Simulation summary

According to rev-vdW-DF2//r²SCAN+rVV10, MoCl5 adsorbed on a full inhibitor layer of butylphosphonic acid (bound by BuPO3H2 → PC4H10O3* + ½ H2; 5.2 per nm²), less one molecule per cell, on distorted bare cubic TaN(100) surface (1.54 nm² cell) (remark: not checked against measurements; its electronic state is in doubt; the adsorbed precursor is ionized, so this holds only at about one per cell; the ideal slab's distortion is peculiar to this cell; the reference layer relaxed to a lower form) has an adsorption energy of the intact molecule, negative when bound of -1.92 eV.
According to r²SCAN+rVV10, the reaction O-H* + Hf(NMe2)4 → O-Hf(NMe2)3* + HNMe2 (Hf(NMe2)4 = tetrakis(dimethylamido)hafnium) at a full inhibitor layer of (dimethylamino)trimethylsilane (bound by SiMe3(NMe2) + H* → SiC3H9* + C2H7N; 2.8 per nm²), less one molecule per cell, on hydroxylated wurtzite ZnO(0001) (5.6 bridging OH/nm²) (1.44 nm² cell) (remark: not checked against measurements; other bonds change too; the polar slab has an unscreened field) has a TS energy relative to separated reactants of -1.33 eV, an activation energy from the adsorbed state of 0.61 eV, a change in transition-state energy due to the inhibitor (inhibited − uninhibited, most favorable site on each) of 1.69 eV, an energy change of reaction from isolated reactants to adsorbed products of -1.69 eV and an overall energy change of reaction from isolated reactants to isolated products of -1.29 eV.
According to transition-state theory on r²SCAN+rVV10, bis(ethylbenzene)molybdenum adsorbed on amorphous Si2N2O with surface coverages of 1.7 nm⁻² for NH2, 3.4 nm⁻² for OH and 3.4 nm⁻² for NH (1.18 nm² cell) (remark: not checked against measurements; one patch of a glass that a learned potential made; the slab has a lower form) has an activation energy for molecular desorption from the Arrhenius equation at 250 °C of 0.84 eV, a log10 of the frequency factor for molecular desorption in s⁻¹ at 250 °C of 18.0, a log10(k_des/s⁻¹) for molecular desorption at 150 °C of 7.9, a log10(k_des/s⁻¹) for molecular desorption at 250 °C of 9.9, a log10(k_des/s⁻¹) for molecular desorption at 350 °C of 11.2 and a log10(k_des/s⁻¹) for molecular desorption at 450 °C of 12.1.
At the r²SCAN+rVV10 level, the reaction Ru(tmm)(CO)3 → Ru(tmm)(CO)2* + CO (Ru(tmm)(CO)3 = tricarbonyl(trimethylenemethane)ruthenium) at a full inhibitor layer of ethanol (bound by EtOH + OH* → C2H5O* + H2O; 5.7 per nm²), less one molecule per cell, on wurtzite CoO(0001) with 5.7 bridging OH per nm² (a model of cobalt's native oxide) (1.40 nm² cell) (remark: not checked against measurements) shows an energy change of reaction from isolated reactants to adsorbed products of 1.90 eV and an overall energy change of reaction from isolated reactants to isolated products of 1.91 eV.
According to r²SCAN+rVV10, a full inhibitor layer of benzenethiol (bound by PhSH → C6H5S* + ½ H2) on bare Ru(0001) (1.57 nm² cell, 1.9 molecules per nm²) has an average S-Ru distance in the surface bonds of 2.54 Å, an average C-Ru distance in the surface bonds of 2.32 Å, an average Bader partial charge of the largest surface-bound fragment of a molecule of -0.84 e and a μ_cell(inhibited) − μ_cell(uninhibited), positive for the positive end outward of 1.12 e Å.
At the r²SCAN+rVV10 level, tricarbonyl(cycloheptatriene)molybdenum adsorbed on non-crystalline HfO2 with 6.7 surface OH groups per square nanometer (1.19 nm² cell) (remark: one patch of a glass that a learned potential made) shows a shift in the slab cell's dipole moment caused by adsorption (positive end towards vacuum counted as positive) of 0.28 e Å, a ZPE correction to E_ads of 0.03 eV and a ΔS_ads^harm at 250 °C, 1 bar of -200 J/(mol K).
At the RPBE//r²SCAN+rVV10 level, the reaction HfCp2Cl2 → C10H9Cl2Hf* + H* (by C-H scission; HfCp2Cl2 = dichlorobis(cyclopentadienyl)hafnium) on bare Co(0001) (0.84 nm² cell) (remark: r2SCAN+rVV10 missed its lab check on barriers; crowded by its periodic images; the adsorbed molecule has a nearly broken bond) shows an activation energy from the adsorbed state of 0.41 eV.
According to r²SCAN+rVV10, the reaction Mn(EtCp)2 → C14H17Mn* + H* (by C-H scission; Mn(EtCp)2 = bis(ethylcyclopentadienyl)manganese) on bare Cu(111) (0.88 nm² cell) (remark: this method missed its lab check on barriers; crowded by its periodic images; the gas's spin state is unsure) has a TS energy relative to separated reactants of -0.78 eV.